Simulation summary

PBE0-D3(BJ)//ωB97X-D3(BJ) gives gaseous Co(NH2NH)(EtCp) an energy of the quartet relative to the doublet of 17.4 kJ/mol.